Q: What does DD-r2SCANH give for monoclinic SrCaGe₂Se₄ (space group P2/m, monoclinic) (-1.2% biaxial strain in the (001) plane)?
A: The computed direct gap Eg,dir is 2.172 eV.